First-principles data

| Crystal | Symmetry | System | Functional | Remark | Result |
|---|---|---|---|---|---|
| orthorhombic TiSiGe | Fdd2 | (010) slab, 6.5 Å film | DFT (PBEsol) | - | electronic density of states near the Fermi level (within about 0.2 eV) 1.020 states/eV per atom |
| tetragonal intermetallic VIr3In2 | P4/mmm | - | vdW-DF-cx | - | electronic density of states near the Fermi level (within about 0.2 eV) 0.684 states/eV per atom |
| triclinic intermetallic V3Mo3Al | P-1 | (010) slab, 11.3 Å film | HSE06 hybrid DFT | - | electronic density of states near the Fermi level (within about 0.2 eV) 0.524 states/eV per atom |
| Hf3TiBi2P2 | P3m1 | (11-20) surface, 7.5 Å film | DFT (PBEsol) | - | electronic density of states near the Fermi level (within about 0.2 eV) 0.648 states/eV per atom |
| orthorhombic niobium platinum silicide NbPtSi | Pnma | (001) slab, 11.0 Å film | r2SCAN+rVV10 | - | electronic density of states near the Fermi level (within about 0.2 eV) 0.615 states/eV per atom |
| trigonal intermetallic Pt2NiCuAl6 | P3m1 | - | HSE06 hybrid DFT | - | electronic density of states near the Fermi level (within about 0.2 eV) 0.166 states/eV per atom |
| tetragonal intermetallic Ca6GaAl | I4/mmm | - | HSE06 hybrid DFT | - | electronic density of states near the Fermi level (within about 0.2 eV) 0.562 states/eV per atom |
| yttrium scandium telluride YSc2Te4 | - | (001) film, about 13 Å thick (on the ordered crystal's own axes), with Se for the outermost Te | v2-sregTM | - | electronic density of states near the Fermi level (within about 0.2 eV) 0.567 states/eV per atom |
| intermetallic Ni2CuIn2 | - | (11-20) film, about 8 Å thick (on the ordered crystal's own axes), with Sn for the outermost In | r2SCAN meta-GGA | - | electronic density of states near the Fermi level (within about 0.2 eV) 0.633 states/eV per atom |
| tetragonal tantalum boride Ta3B2 | P4/mbm | (101) slab, 4.3 Å film | HSE06 hybrid DFT | - | electronic density of states near the Fermi level (within about 0.2 eV) 0.480 states/eV per atom |
| orthorhombic ruthenium tungsten oxide RuWO5 | Pmma | (100) slab, 9.6 Å film | rev-vdW-DF2 | - | electronic density of states near the Fermi level (within about 0.2 eV) 0.388 states/eV per atom |
| tetragonal intermetallic Ti5Ru3 | P4/mmm | (110) slab, 8.6 Å film | r2SCAN+SOC | - | electronic density of states near the Fermi level (within about 0.2 eV) 0.668 states/eV per atom |
| Ti5Rh4Pt | P4/mmm | - | r2SCAN meta-GGA | - | electronic density of states near the Fermi level (within about 0.2 eV) 1.072 states/eV per atom |
| intermetallic NiAu2In | - | (100) film, about 8 Å thick ({110} on the underlying tetragonal axes), with Al for the outermost In | r2SCAN meta-GGA | doubtful | electronic density of states near the Fermi level (within about 0.2 eV) 0.424 states/eV per atom |
| monoclinic Cu2Sb2Se5 | C2/m | sheet, 2 layers | PBEsol+D3(BJ) | - | electronic density of states near the Fermi level (within about 0.2 eV) 0.553 states/eV per atom |
| trigonal intermetallic BaYPd2Ga2 | P-3m1 | (11-20) slab, 4.5 Å film | HSE06 hybrid DFT | - | electronic density of states near the Fermi level (within about 0.2 eV) 0.711 states/eV per atom |
| orthorhombic intermetallic Sc6Ag5Sn | Immm | (001) slab, 14.4 Å film | DFT (PBEsol) | - | electronic density of states near the Fermi level (within about 0.2 eV) 0.987 states/eV per atom |
| tetragonal intermetallic ZrIn2Al | I4/mmm | (100) slab, 8.2 Å film | DFT-LDA | doubtful | electronic density of states near the Fermi level (within about 0.2 eV) 0.756 states/eV per atom |
| monoclinic strontium platinum tin arsenide SrPt2SnAs | P21/m | - | DFT (PBEsol) | - | electronic density of states near the Fermi level (within about 0.2 eV) 0.459 states/eV per atom |
| orthorhombic intermetallic SrMgPtGa2 | Imm2 | - | DFT-LDA | - | electronic density of states near the Fermi level (within about 0.2 eV) 0.544 states/eV per atom |
| RuCo2Ni2Al5 | Amm2 | (010) surface, 6.0 Å film | HSE06 hybrid DFT | - | electronic density of states near the Fermi level (within about 0.2 eV) 0.234 states/eV per atom; degree of spin polarisation around EF -6.48 %; maximum site-projected spin moment 1.743 μB |
| Pt2Al3 | - | (11-20) film, about 8 Å thick, with Cu for the outermost Al | DFT (PBEsol) | - | electronic density of states near the Fermi level (within about 0.2 eV) 0.434 states/eV per atom |
| tetragonal intermetallic Sc5Co4Cu | P4/mmm | (110) slab, 8.7 Å film | HISS | - | electronic density of states near the Fermi level (within about 0.2 eV) 0.474 states/eV per atom |
| intermetallic SrMg2Ag | - | (001) film, about 13 Å thick, with Zn for the outermost Mg | r2SCAN meta-GGA | doubtful | electronic density of states near the Fermi level (within about 0.2 eV) 0.514 states/eV per atom |